DFT results

ZrTaTi2Si4 (Pmmm)
functional: DFT (PBEsol)
formation energy from the elements: -0.53 eV/atom

cubic ZnS
functional: PET-MAD-S 1.6+D3(BJ) (machine-learned potential)
formation energy from the elements: -1.06 eV/atom
lab value: formation enthalpy = -206 kJ/mol, or -1.068 eV/atom (zincblende, 298.15 K)

TiTe (Fm-3m)
functional: DFT (PBE)
remark: not the ground state
formation energy from the elements: -0.34 eV/atom

Ga6P5As (Cm)
functional: DFT (LDA)
remark: doubtful: it includes the strain energy of another functional's geometry
formation energy from the elements: -0.24 eV/atom

TaNbC2 (Cm)
functional: PW91
remark: doubtful: it includes the strain energy of another functional's geometry
formation energy from the elements: -0.69 eV/atom

Cs3NbO8 (I-42m)
functional: DFT (PBEsol)
formation energy from the elements: -1.51 eV/atom

Gd5Si3C (P63/mcm)
functional: PBE+U
formation energy from the elements: -0.53 eV/atom

Hf2Mo2CN3 (R-3m)
functional: PET-MAD-S 1.6 (machine-learned potential)
formation energy from the elements: -0.94 eV/atom

Mo2SSe2Te (P3m1), P3m1 order with 4% unlike pairs
functional: DFT (LDA)
remark: doubtful: it includes the strain energy of another functional's geometry
formation energy from the elements: -0.65 eV/atom

Fe6GaBi (P-6m2)
functional: r2SCAN+rVV10
remark: doubtful: it includes the strain energy of another functional's geometry
formation energy from the elements: 0.15 eV/atom

Sc5AlN6 (C2/m)
functional: DFT (PBE)
formation energy from the elements: -1.82 eV/atom

cryolite-type Na3YF6
functional: PET-MAD-S 1.6 (machine-learned potential)
formation energy from the elements: -3.55 eV/atom